DFT results

TiGe2 (Fddd), cleavage on the (001) plane, C54 structure, axes b < a < c, cut between atomic planes 2.19 Å apart, with Ti and Ge outermost on both sides / RPBE on rescaled r2SCAN geometries (remark: not checked against measurements) / unrelaxed work of separation (both surfaces combined): 2.81 J/m^2 / maximum traction under rigid separation (estimated at the r2SCAN peak-traction opening): 23.5 GPa
silica (SiO2) (No. 136), (001) cleavage, rutile phase, mixed Si/O termination on both faces, cut through a 1.33 Å interlayer gap / PBEsol on rescaled r2SCAN geometries (remark: not checked against measurements) / unrelaxed work of separation (both surfaces combined): 9.15 J/m^2 / maximum traction under rigid separation (estimated at the r2SCAN peak-traction opening): 74.0 GPa
C (P63/mmc), cleavage on the (11-20) plane, graphitic structure, cut between atomic planes 1.23 Å apart / rev-vdW-DF2 on rescaled r2SCAN+rVV10 geometries (remark: not checked against measurements) / unrelaxed work of separation (both surfaces combined): 12.26 J/m^2 / critical cleavage stress σc (rigid blocks, estimated at the separation where the r2SCAN+rVV10 stress peaks): 111.4 GPa